Calculated properties

r2SCAN with HSE06 band edges predicts that the tantalum self-interstitial (Ta$_{i}$) in LuTaO$_4$ in I4$_1$/a (remark: further charges may be stable; From another starting structure this defect rearranged the whole cell, so a lower form exists, its energies are upper limits, and its levels may be wrong) has a ZPL energy for hole capture by the +3 charge state of 3.43 eV, a d$_{FC}$ (hole capture, initial charge state +3) of 1.28 eV, an E$_{em}$ (radiative h⁺ capture, initial charge +3) of 2.14 eV and a photoluminescence linewidth at room temperature for recombination of a valence-band hole with the defect in charge state +3 of 0.77 eV. r2SCAN+rVV10 with HSE06 band edges predicts that arsenic replacing selenium (AsSe) in AgScP$_2$Se$_6$ in P$\bar{3}$1c (remark: further charges may be stable) has a PL band width W(300 K) for electron capture by the 0 state of 0.32 eV. r2SCAN with HSE06 band edges predicts that zirconium replacing yttrium (ZrY) in moskvinite KNa$_2$YSi$_6$O$_{15}$ (in the growth limit that most favours this defect) (remark: further charges may be stable) has a defect formation energy of the +1 charge state for E$_F$ at the valence band edge of -4.43 eV. r2SCAN with HSE06 band edges predicts that N on O's site in AgSO3F in P21 (site 2a at 0.06 0.27 0.75) (remark: further charges may be stable) has a ZPL (e⁻ capture at q = 0) of 2.12 eV, a d$_{FC}$ (electron capture, initial charge state 0) of 0.92 eV, a ⟨ħω⟩ (e⁻ capture, initial q = 0) of 71 meV, a classical barrier for nonradiative electron capture in the 0 charge state of 0.40 eV, an emission peak energy for radiative electron capture in charge state 0 of 1.21 eV and a PL band width W(300 K) for electron capture by the 0 state of 0.64 eV. hybrid DFT (HSE06) gives AuPO$_4$(1 1 $\bar{1}$) in C2/c (terminated by O (out of PO$_2$) over PO (out of PO$_2$) and O, from the bulk band edges) an ionization potential (IP) of 9.03 eV. r2SCAN+rVV10 with HSE06 band edges predicts that antisite indium on the zinc sublattice (InZn) in ZnIn$_2$TeSe$_3$ in P1 (in the growth limit that most favours this defect) has a defect formation energy of the +1 charge state for E$_F$ at the valence band edge of -0.89 eV, a defect formation energy of the 0 charge state for E$_F$ at the valence band edge of 0.75 eV and a defect formation energy of the -1 charge state for E$_F$ at the valence band edge of 2.72 eV. r2SCAN with HSE06 band edges gives antimony replacing germanium (SbGe) in PtIn$_6$Ge$_2$O$_9$ in Fm$\bar{3}$m an ε(-1/+1) − E$_v$ of 1.74 eV and an E$_c$ − ε(-1/+1) of 0.80 eV. hybrid DFT (HSE06) predicts that Al on Si's site next to Cl on C's site in 4H-SiC in P63mc has a complex binding energy (> 0 is attractive) for E$_F$ at the VBM of 1.82 eV, a complex binding energy (> 0 is attractive) for E$_F$ at midgap of 1.98 eV, a complex binding energy (> 0 is attractive) for E$_F$ at the CBM of 0.63 eV and a complex binding energy (> 0 is attractive) for neutral pair from neutral constituents of 3.68 eV. r2SCAN with HSE06 band edges gives Ni on Al's site in Al2AsP in P-4m2 a number of unpaired spins in charge state +1 of 2, a number of unpaired spins in charge state 0 of 3 and a number of unpaired spins in charge state -1 of 2. r2SCAN with HSE06 band edges predicts that a vacant tin site (VSn) in ilmenite-type CaSnO$_3$ has a number of unpaired spins in charge state -3 of 1 and a number of unpaired spins in charge state -4 of 0.00. hybrid DFT (HSE06) gives antisite selenium on the cadmium sublattice (SeCd) in ordered Cd$_{0.5}$Zn$_{0.5}$Se in Pmn2$_1$ an ε(+1/+2) − E$_v$ of 0.15 eV, an E$_c$ − ε(+1/+2) of 1.70 eV, an ε(0/+1) − E$_v$ of 0.33 eV, an E$_c$ − ε(0/+1) of 1.52 eV, an ε(-2/0) − E$_v$ of 1.67 eV and an E$_c$ − ε(-2/0) of 0.18 eV. DFT (r2SCAN) gives YRu$_3$B$_2$(11$\bar{2}$0) in P6/mmm (terminated by YRuB$_2$ over 2 Ru) a work function of 3.75 eV. DFT (r2SCAN) predicts that MgZn$_2$N$_2$(0001) in P$\bar{3}$m1 (terminated by Zn over N, from the bulk band edges) has an electron affinity of 3.01 eV. hybrid DFT (HSE06) gives a hydrogen–hydrogen defect pair (H$_{i}$–H$_{i}$) in bixbyite Y$_2$O$_3$ a complex binding energy (> 0 is attractive) for Fermi level at the host's own trapped hole's level of -0.24 eV, a complex binding energy (> 0 is attractive) for E$_F$ at midgap of -0.24 eV, a complex binding energy (> 0 is attractive) for E$_F$ at the CBM of -0.32 eV and a complex binding energy (> 0 is attractive) for neutral pair from neutral constituents of 3.80 eV. r2SCAN with HSE06 band edges predicts that the oxygen self-interstitial (O$_{i}$) in Pb$_2$(BO$_3$)Br in P321 (in the growth limit that most favours this defect) (remark: further charges may be stable) has a defect formation energy at mid-gap of 0.94 eV. hybrid DFT (HSE06) predicts that Pd$_{i}$ migration in rutile TiO$_2$ in P4$_2$/mnm (charge state +2) has a migration barrier E$_m$ in the [0 0 1] direction of 0.86 eV. hybrid DFT (HSE06) predicts that a boron–sulfur defect pair (BGe–SGe) in Ge has a complex binding energy (> 0 is attractive) for E$_F$ at the VBM of 0.32 eV, a complex binding energy (> 0 is attractive) for E$_F$ at midgap of 0.23 eV, a complex binding energy (> 0 is attractive) for E$_F$ at the CBM of -0.10 eV and a complex binding energy (> 0 is attractive) for neutral pair from neutral constituents of 0.65 eV. DFT (r2SCAN) gives Zr$_5$CoSb$_3$(10$\bar{1}$1) in P6$_3$/mcm (terminated by Sb over Zr and, on the other side, terminated by Zr$_2$Co over Sb) a mean specific surface energy of 1.51 J/m^2 and a directionally averaged mean tensile surface stress f of 1.8 N/m. r2SCAN+rVV10 predicts that the (001) surface of C22H18CuLu2N2O18 in P-1 (ending in H (out of HO) over O (out of HO) and CO) has a displacement of surface hydrogen atoms away from the middle of the slab of 0.43 Å. DFT (r2SCAN) gives the (11-20) surface of Nb3Se4 in P63/m (ending in half a plane of Se over Nb) a surface energy of 0.78 J/m^2. r2SCAN+rVV10 with HSE06 band edges gives a hydrogen interstitial (H$_{i}$) in ordered GaSb$_{0.75}$As$_{0.25}$ in I$\bar{4}$2m an ε(-1/+1) − E$_v$ of 0.45 eV and an E$_c$ − ε(-1/+1) of 0.42 eV. r2SCAN+rVV10 with HSE06 band edges predicts that a vacant oxygen site (VO) in Te$_2$SO$_7$ in Pmn2$_1$ (2a (0, 0.06, 0.09), allowed μ$_i$ giving the lowest defect ΔH$_f$) (remark: further charges may be stable; The perfect crystal gains by a distortion that a defect or a carrier set off in another calculation, so it is probably unstable at 0 K, and these numbers are for the undistorted form) has a defect formation energy at mid-gap of 1.19 eV. r2SCAN with HSE06 band edges predicts that boron replacing silicon (BSi) in α-LiAlSi$_2$O$_6$ (in the growth limit that most favours this defect) (remark: further charges may be stable) has a defect formation energy at mid-gap of 0.11 eV. DFT (r2SCAN) predicts that CaAuAl(1 0 1) in Pnma (terminated by CaAu over Ca) has a surface energy of 0.78 J/m^2.